| crystal | space group | system | functional | remark | work function Φ [eV] |
|---|---|---|---|---|---|
| GaIn4Te3Se2 | #166 | (11-20) surface plane, 8.4-Å-thick slab | HSE | - | 4.44 |
| MnPdSrGe2 | #119 | (100) surface plane, 8.5-Å-thick slab | HSE | - | 3.86 |
| AlPt2MgCa | - | slab model of the (100) surface, ca. 10 Å thick, outermost aluminum exchanged for indium | GGA-PBEsol | - | 3.85 |
| NiMgSi | #62 | (110) surface plane, 10.1-Å-thick slab | MS-B86bl | - | 4.10 |
| AgTeSe4 | #13 | (110) surface plane, 11.9-Å-thick slab | r²SCAN | - | 5.02 |
| Ta2NbVN4 | P-6m2 | (11-20) surface, 4.3 Å film | r²SCAN | - | 3.98 |
| Ni3La2Si2 | - | slab model of the (001) surface, roughly 12 angstroms thick, using the ordered phase's crystallographic axes | r²SCAN | - | 3.69 |
| InCuAgSc | #216 | (110) surface plane, 9.2-Å-thick slab | r²SCAN | - | 4.14 |
| WNb | #129 | (001) surface plane, 12.9-Å-thick slab | r2SCAN+SOC | - | 3.88 |
| PtMgBaGe2 | #119 | (100) surface plane, 6.6-Å-thick slab | GGA-PBEsol | - | 3.43 |
| Ni4La3Si2 | #12 | (010) surface plane, 6.0-Å-thick slab | HSE | - | 3.17 |
| γ-MnSe | - | (10-10) surface plane, 7.2-Å-thick slab | GGA-PBEsol | not the ground state | 4.73 |
| GaAu2Y3Mg3 | #189 | (10-10) surface plane, 6.6-Å-thick slab | r2SCAN+SOC | - | 3.16 |
| BaCu2Al | - | (10-10) film, about 7 Å thick (on the ordered crystal's own axes) | HSE | - | 3.07 |
| Mo4Nb | #87 | (100) surface plane, 10.6-Å-thick slab | LDA | - | 4.45 |
| NbZrSb | #139 | (001) surface plane, 7.4-Å-thick slab | mBEEF | - | 3.34 |